Crystal, Symmetry, Functional, Remark, Formation energy [eV/atom]
rhombohedral SnCaS3, R-3c, DFT (r2SCAN), -, -1.11
tetragonal Al4Zr5Y, P4/mmm, DFT-LDA, doubtful: it includes the strain energy of another functional's geometry, -0.32
triclinic KSeO4, P-1, DFT-LDA, -, -1.06
BaAuO2, C2/m, DFT (r2SCAN), -, -1.67